{"compound": "AlCl3", "space_group": "C2/m", "system": "+2.4% biaxial strain in the (001) plane", "method": "r²SCAN+D3(BJ)-ATM", "average electron effective mass [m_0]": 1.17}
{"compound": "ordered Sc0.4In0.4Ga0.2N", "space_group": "R3m", "system": "+2% uniaxial strain along [0001]", "method": "DFT-r2SCAN", "average electron effective mass [m_0]": 0.40}
{"compound": "Sr2CP2Cl2", "space_group": "C2/m", "system": "-2% biaxial strain in the (001) plane", "method": "DFT (LDA)", "average electron effective mass [m_0]": 1.36}
{"compound": "SrAs2O6", "space_group": "P-31m", "method": "DFT-PBE", "average electron effective mass [m_0]": 0.45}
{"compound": "CdSSe4", "space_group": "Pmn21", "system": "+1.6% uniaxial strain along [100], other dimensions held", "method": "r²SCAN+D3(BJ)", "remark": "doubtful", "average electron effective mass [m_0]": 0.54}
{"compound": "BaAl2HfO6", "space_group": "R32", "method": "DFT (LDA)", "average electron effective mass [m_0]": 0.52}
{"compound": "ordered ScGa0.5Al0.5O3", "space_group": "R3", "method": "DFT-PBEsol", "average electron effective mass [m_0]": 2.22}
{"compound": "ordered Ga0.5Al0.5N", "space_group": "P3m1", "system": "-3% biaxial strain in the (0001) plane", "method": "GLLB-SC", "average electron effective mass [m_0]": 0.27}
{"compound": "ordered LiTa0.5Nb0.5O3", "space_group": "R3", "method": "DFT-PBE", "remark": "doubtful", "average electron effective mass [m_0]": 1.26}
{"compound": "ScCdInO4", "space_group": "Imma", "method": "DFT-PBE", "average electron effective mass [m_0]": 0.26}
{"compound": "Rb5AgSe3", "space_group": "P-62m", "method": "revPBE+D3(BJ)", "average electron effective mass [m_0]": 0.29}
{"compound": "ordered Si0.375Ge0.625", "space_group": "P-43m", "method": "DFT (LDA)", "average electron effective mass [m_0]": 0.10}
{"compound": "BN", "space_group": "P63/mmc", "system": "-0.5% biaxial strain in the (0001) plane", "method": "vdW-DF-C09", "average electron effective mass [m_0]": 0.54}
{"compound": "zinc-blende AlAs", "space_group": "F-43m", "system": "+0.5% biaxial strain in the (001) plane", "method": "WC", "remark": "doubtful: the result may have an error that comes from the set-up or the analysis", "average electron effective mass [m_0]": 0.32, "experiment": "unstrained AlAs (zincblende, F-43m): electron mass = 0.35 m_e (300 K)"}
{"compound": "Li2BiNbO6", "space_group": "R3", "method": "DFT-PBE", "average electron effective mass [m_0]": 0.77}
{"compound": "ordered Ge0.5Si2.5N4", "space_group": "Pm", "system": "+2% uniaxial strain along [010]", "method": "DFT-r2SCAN", "average electron effective mass [m_0]": 0.46}
{"compound": "Sc2AlN3", "space_group": "Immm", "method": "RPBE", "remark": "doubtful", "average electron effective mass [m_0]": 0.33}
{"compound": "Sn2OF2", "space_group": "C2/m", "system": "-0.5% biaxial strain in the (001) plane", "method": "rev-vdW-DF2", "average electron effective mass [m_0]": 0.77}
{"compound": "LaYAl2O6", "space_group": "P-3m1", "system": "on the lattice of LaScAl2O6", "method": "SCAN", "average electron effective mass [m_0]": 0.42}
{"compound": "K2SnBr6", "space_group": "P21/c", "system": "-0.5% biaxial strain in the (001) plane", "method": "DFT-r2SCAN", "average electron effective mass [m_0]": 0.65}
{"compound": "BaAg2SnS4", "space_group": "I222", "system": "+6.75% shear strain between [100] and [010]", "method": "revPBE", "average electron effective mass [m_0]": 0.35}
{"compound": "Sr2SnZrO6", "space_group": "Pmm2", "system": "at 4 GPa", "method": "DFT-PBEsol", "average electron effective mass [m_0]": 0.33}
{"compound": "Sn2AsBr", "space_group": "Pmn21", "system": "+2% biaxial strain in the (010) plane, other dimensions held", "method": "rev-vdW-DF2", "remark": "doubtful", "average electron effective mass [m_0]": 0.23}
{"compound": "KNaH2Te2", "space_group": "Pm", "system": "+3.6% uniaxial strain along [010], other dimensions held", "method": "DFT-PBE", "average electron effective mass [m_0]": 0.31}
{"compound": "ordered Mo0.5W0.5SeTe", "space_group": "P-6m2", "method": "rev-vdW-DF2", "average electron effective mass [m_0]": 0.70}
{"compound": "SrPbZr2O6", "space_group": "I-42m", "method": "mBJ", "average electron effective mass [m_0]": 0.81}
{"compound": "W2MoO9", "space_group": "Cmmm", "system": "+0.8% uniaxial strain along [001]", "method": "DFT-PBE", "remark": "doubtful: the gap is so narrow that the bands may be inverted", "average electron effective mass [m_0]": 0.23}
{"compound": "TiSn2S4Se2", "space_group": "P-3m1", "system": "+0.8% biaxial strain in the (0001) plane", "method": "PBE+D3(BJ)", "remark": "doubtful: the gap is so narrow that the bands may be inverted", "average electron effective mass [m_0]": 0.45}
{"compound": "GeBi3SbS7", "space_group": "P3m1", "system": "-3% biaxial strain in the (0001) plane, other dimensions held", "method": "WC", "average electron effective mass [m_0]": 0.20}
{"compound": "HfSiO4", "space_group": "Fmmm", "system": "-2.4% uniaxial strain along [010], other dimensions held", "method": "DFT-PBEsol", "average electron effective mass [m_0]": 0.76}
{"compound": "Cd6S5Se", "space_group": "P-4m2", "method": "DFT-PBEsol", "average electron effective mass [m_0]": 0.10}
{"compound": "AsNbO4", "space_group": "Pna21", "method": "GLLB-SC", "average electron effective mass [m_0]": 2.58}